HSEsol run on (10-10) hexagonal GaPdMg surface [P-62m], 14.9 Å thick (remark: doubtful: it includes the strain energy of another functional's geometry) finished: surface formation energy = 1.21 J m⁻²
BEEF-vdW run on Heusler Co2FeGe finished: density of states within about 0.4 eV of the Fermi energy = 1.068 states/eV per atom, spin polarization near E_F = -66.45 %, largest on-site spin moment = 2.864 μB
GGA-PBEsol run on tetragonal In3RhMg12 [P4/mmm] finished: bulk modulus = 48 GPa
GGA-PBEsol run on tetragonal ordered Rb0.5Na0.5MgBi [P4mm] finished: elastic stiffness constant C44 = 6.49 GPa, VRH Poisson's ratio = 0.257, polycrystalline longitudinal sound velocity = 2.497 km/s, polycrystalline transverse sound velocity = 1.428 km/s, θ_D^el = 147.4 K
r2SCAN+D3(BJ) run on tetragonal PdK2F4 [P4/mmm], neutral vacant F site, 28-atom supercell, elemental reference states (remark: doubtful: it includes the strain energy of another functional's geometry) finished: formation energy = 4.19 eV
HSE run on orthorhombic HgCu2SiSe4 [Pmn2_1], Si-site Ga, 1 out of 4 finished: computed widest band gap in the vicinity of the Fermi level = 1.014 eV, computed energy of the lowest unoccupied state relative to the highest occupied state = 0.000 eV
GGA-PBEsol run on (1 0 0) monoclinic AgMo5 surface [P2/m], 5.3 Å thick finished: work function = 4.20 eV
HSE run on SrCuSn2, (001) film, about 9 Å thick, with Pb for the outermost Sn finished: computed electronic band gap = 0.00 eV
MS1 run on Rb5AgAs2 [R-3m], (11-20) surface, 8.9 Å film (remark: doubtful: it includes the strain energy of another functional's geometry) finished: surface formation energy = 0.33 J m⁻²
HSE run on (0 1 0) orthorhombic ordered Sr0.5Ca1.5Ge surface [Pmc2_1], 9.0 Å thick finished: computed electronic band gap = 0.40 eV
DFT-LDA run on monoclinic ordered K0.5Na0.5Li2AgI4 [Cm] finished: formation enthalpy = -1.21 eV/atom
SCAN run on YPdAl5 [P4/mmm], neutral Pd vacancy, 28-atom cell finished: density of states within about 0.4 eV of the Fermi energy = 0.310 states/eV per atom
HSE run on Ta4W2Mo3 [P-3m1], (10-10) surface, 11.7 Å film finished: computed electronic band gap = 0.00 eV
HSE run on (1 0 0) tetragonal Fr2AsOF5 surface [I4mm], 6.4 Å thick finished: surface formation energy = 0.11 J m⁻²
BEEF-vdW run on (1 1 0) tetragonal Al5CoIr4 surface [P4/mmm], 8.4 Å thick finished: work function = 5.21 eV
MACE-MPA-0 (machine-learned potential) run on orthorhombic ordered Hf0.5Ti0.5Au4Zn3 [Cmmm] finished: isotropic shear modulus μ (Hill approximation) = 22.55 GPa, E_Hill = 63.22 GPa, maximum phonon frequency at Γ (simulation cell) = 166.4 cm⁻¹, VRH Poisson's ratio = 0.402, polycrystalline longitudinal sound velocity = 3.180 km/s, polycrystalline transverse sound velocity = 1.288 km/s